Computed values

We ran LDA+U on MgZnO2 [P3m1] (-1.5% uniaxial strain along [11-20]) (remark: doubtful) and found that its directionally averaged hole effective mass (harmonic mean) is 0.844 mₑ. We ran r²SCAN on RuWMoO₈ [No. 8] (biaxial ε_∥ = +1.5%, (100) plane) and found that its calculated VBM–CBM gap is 0.0 eV. When La₄ScGa₃O₁₂ [No. 2] is calculated with LDA, the calculated minimum direct band gap is 4.288 eV. We ran LDA on SrCo₂B₂ [No. 70] and found that its density of states within about 0.2 eV of the Fermi energy is 0.283 states/eV per atom. When RhBiSe [No. 198] (at p = 3 GPa) is calculated with SevenNet-l3i5 (machine-learned potential), the V/N is 21 Å³ per atom. When Sc2MgGeO5 [P3m1] is calculated with HSE, the calculated VBM–CBM gap is 3.1 eV. We ran r²SCAN on Cd₆S₂SeTe₃ [No. 8] (biaxial ε_∥ = +1%, (001) plane) and found that its longest Te–neighbour distance in the first coordination sphere is 2.869 Å and its relative change in the (001) interplanar spacing is -1.313 %. When LaCu₅ [No. 216] is calculated with vdW-DF-cx, the V/N is 15 Å³ per atom. We ran LDA on C15b MgLaNi₄ (biaxial ε_∥ = -1.5%, (001) plane) and found that its density of states within about 0.2 eV of the Fermi energy is 0.965 states/eV per atom. When TeO₂ [No. 15] ([100], [010] shear strain component = +3%) is calculated with r²SCAN+D3(BJ), the calculated VBM–CBM gap is 3.0 eV. Experiment gives unstrained TeO2 (α, P41212) an optical gap of 3.75 eV. We ran PET-OMAD-S (machine-learned potential) on HfSn₂NbS₈ [No. 12] and found that its V/N is 23 Å³ per atom. We ran optB88-vdW on CsRbBrI [P4/mmm] (-2% uniaxial strain along [100]) and found that its V/N is 50 Å³ per atom. When K₂TeO₂F₄ [No. 87] is calculated with GGA-PBEsol, the ΔE_f is -2.1 eV/atom. We ran r²SCAN+D3(BJ) on C13H12N2O2 [P-1] (+1.6% biaxial strain in the (001) plane) and found that its directionally averaged hole effective mass (harmonic mean) is 4.447 mₑ, its E_strain is 0.119 meV atom⁻¹ and its ⟨σ_∥⟩ (tension positive) is 0.155 GPa. When C₄H₃N₃ [No. 7] (+3% uniaxial strain parallel to [001]) is calculated with N12, the calculated minimum direct band gap is 4.456 eV. We ran r²SCAN on MgYAu2 [P63/mmc] and found that its density of states within about 0.2 eV of the Fermi energy is 0.603 states/eV per atom.